Computed values

At the OFR2 level, CaGa6Pt (P4/mmm) (-0.5% equibiaxial strain in (001)) shows a calculated bandgap of 0.00 eV. At the GW (G0W0 from HSE06) level, AlCr (Fd-3m) (+3% equibiaxial strain in (110)) shows a calculated bandgap of 0.69 eV. At the HSE06+D3 level, C10H4N2S2 (P-1) shows a calculated bandgap of 2.68 eV. According to HSE06+D3(BJ), STaTe3Zr (P3m1) has a calculated bandgap of 0.00 eV. At the r²SCAN+SOC level, CrTe2 (C2/m) (parallel spin configuration) shows a calculated bandgap of 0.00 eV. At the DFT-HSE06 level, Ba2GeTe3 (P-3m1) shows a calculated bandgap of 1.85 eV. According to HISS, ordered AlP0.625As0.375 (Pm) has a calculated bandgap of 2.36 eV. At the DFT-HSE06 level, Hf2S2SeTe (Cm) (Cm ordered phase, 30% dissimilar pairs) (remark: doubtful: a label or description may not fit the structure that was computed) shows a calculated bandgap of 0.52 eV. At the MVS level, Ni3Sb4 (C2/m) shows a calculated bandgap of 0.00 eV. According to DFT-HSE06, AlCu2In5P4S4 (I-42m) has a calculated bandgap of 1.42 eV. At the r²SCAN0 level, Cd2Hg2MgTe5 (Imm2) shows a calculated bandgap of 1.80 eV. At the HSE12 level, Au7Cu (Fmmm) shows a calculated bandgap of 0.00 eV. At the DFT-r2SCAN level, Al4Co2Pt (R-3m) shows a calculated bandgap of 0.00 eV. At the DFT-HSE06 level, FePd2Zn (I4/mmm) (90° spin spiral) shows a calculated bandgap of 0.00 eV. According to DFT-PBEsol, HfNb3C2P2 (P3m1) has a calculated bandgap of 0.00 eV. According to vdW-DF-C09, SZn (Cmcm) has a calculated bandgap of 0.33 eV. Experiment gives SZn (phase not stated) a band gap of 3.8 eV (298 K). According to DFT-HSE06, ScNi4Zn (F-43m) has a calculated bandgap of 0.00 eV. At the DFT-HSE06 level, S6SeTa2TeZr2 (Cm) (at the lattice parameters of Ta2Pt2S6TeSe) shows a calculated bandgap of 0.00 eV. At the HSE06+D3 level, Sb2Ga2SSe5 (Cm) (+0.75% uniaxial strain along [001]) shows a calculated bandgap of 0.85 eV. According to HSE06+D3(BJ), Mo2NbSe4Te2 (P-6m2) (-0.8% strain applied along the [11-20] axis) has a calculated bandgap of 0.00 eV. At the rVV10 level, ordered Al0.5Ga0.5Te (Cm) shows a calculated bandgap of 0.34 eV. According to r²SCAN0, Cd4Zn4Se7Te (P3m1) has a calculated bandgap of 1.71 eV. According to DFT-HSE06, Ag5Au2 (I4/mmm) (+2% equibiaxial strain in (100)) has a calculated bandgap of 0.00 eV. According to rev-vdW-DF2, S4SnTe (P-1) (+0.5% equibiaxial strain in (100)) has a calculated bandgap of 0.78 eV. According to DFT (LDA), MoF6 (Im-3m) (at 6 GPa) has a calculated bandgap of 4.35 eV. According to DFT (LDA), CGaMnV (P-3m1) has a calculated bandgap of 0.00 eV. At the HSEsol level, MoIrNi (P21/m) (-0.5% biaxial strain in the (001) plane) shows a calculated bandgap of 0.00 eV. According to DFT-PBEsol, N6Zn (C2) (6 GPa) has a calculated bandgap of 2.62 eV. At the DFT (LDA) level, Co4GaMg3 (P4/mmm) shows a calculated bandgap of 0.00 eV. At the DFT-HSE06 level, Fe2Mn7O6 (C2/m) (at the lattice parameters of Mn7Ga2O6) shows a calculated bandgap of 0.00 eV. At the HISS level, Au4Ba2InSi3 (P-4m2) shows a calculated bandgap of 0.00 eV. At the HSE12s level, Al4CaMg (F-43m) shows a calculated bandgap of 0.00 eV.